{"formula": "Fe5O4F4", "sg": "R3m", "xc": "r2SCAN+U", "largest atomic moment [μB]": 3.85, "magnetisation [T]": 0.89, "lead of parallel spins over the best other order [meV per magnetic atom]": -110}
{"formula": "Ca2C2S", "sg": "P4/nmm", "xc": "r2SCAN", "volume [Å³/atom]": 18.9}
{"formula": "CaGd2Te2S2", "sg": "R-3m", "xc": "r2SCAN+D3", "energy of formation [eV/atom]": -2.10}
{"formula": "GdIr2", "sg": "Fd-3m", "xc": "r2SCAN", "bulk modulus [GPa]": 209}
{"formula": "Na2Ni3(PO4)2(OH)2", "sg": "C2/m", "xc": "r2SCAN+U", "largest atomic moment [μB]": 1.69, "magnetisation [T]": 0.00, "lead of parallel spins over the best other order [meV per magnetic atom]": -3}
{"formula": "Ba2Ca(BO3)2", "sg": "C2/m", "xc": "r2SCAN+rVV10", "shear modulus [GPa]": 37.9, "Young's modulus [GPa]": 100}
{"formula": "Hg3O2Cl2", "sg": "P2_1/c", "xc": "r2SCAN+rVV10", "net moment [μB/atom]": 0.00}
{"formula": "CsRbNaSb", "sg": "F-43m", "xc": "r2SCAN+rVV10", "density [g/cm³]": 4.04, "cohesive energy [eV/atom]": 1.92}